According to r²SCAN, Cr₃Ge (No. 223) has a cell volume per atom of 12.8 A^3/atom.
According to r2SCAN+U, BaFe₂O₄ (No. 4) has a formation enthalpy of -2.16 eV atom⁻¹.